Simulation summary

Within HSE06, Zn2TiGeO6 in R3, No. 146 is found to have a length of lattice vector a of 5.043 Å, a c of 13.38 Å, a ρ of 5.871 g/cm3 and a mean distance to the closest neighbouring atom of 1.893 Å.

Y2CuSn in P4/mmm, No. 123 (lattice parameters set to Y2AgSn values) was studied in PBEsol, where its wavenumber of the lowest-lying optical phonon at the Brillouin zone centre (negative if imaginary) equals 18.28 cm^-1.